hexagonal B8 O3 Sc7 (space group P$\bar{6}$m2, #187); DFT-r2SCAN; phonon-limited resistivity at 300 K along the most conductive direction (r2SCAN, with any spin-orbit correction): 18.36 μΩ-cm